| Compound | Symmetry | Method | Volume [A^3/atom] |
|---|---|---|---|
| CaYAgGe | C2/m | MACE-MPA-0 (machine-learned potential) | 25.1 |